DFT results

Calculations on Ti3RuCoCu (space group I4/mmm) (+1.5% biaxial strain in the (001) plane) with DFT (r2SCAN) yield a calculated VBM–CBM gap of 0.0 eV.
With rev-vdW-DF2, we obtain for Mo2PtS6 (space group P-3m1) a calculated VBM–CBM gap of 0.0 eV.
Calculations on RaPtCl6 (space group R-3m) with DFT (r2SCAN) yield a calculated VBM–CBM gap of 1.8 eV.
Calculations on In6AlAs6P (space group R3m) with hybrid DFT (HSE06) yield a calculated VBM–CBM gap of 0.8 eV.
With HSE12s, we obtain for YRu2GaC (space group Cmcm) a calculated VBM–CBM gap of 0.0 eV.
With r2SCAN+SOC, we obtain for Nb3Mo5 (space group Imm2) a calculated VBM–CBM gap of 0.0 eV.
With DFT (r2SCAN), we obtain for Mg4In4Ge (space group Cm) a calculated VBM–CBM gap of 0.0 eV.
Calculations on ordered MgSn0.5Si0.5N2 (space group I-42m) (at 3 GPa) with hybrid DFT (HSE06) yield a calculated VBM–CBM gap of 2.9 eV.